Simulation summary

r2SCAN meta-GGA gives Pd diffusion via vacancies in hafnium (P63/mmc, no. 194) (substitutional on the Hf site, paired with V_Hf) a local magnetic moment on Pd in the transition state of 0 μ_B, a relaxation volume at the saddle point of -13.8 Å³ and a d_min(Pd-Hf) at the TS of 2.60 Å.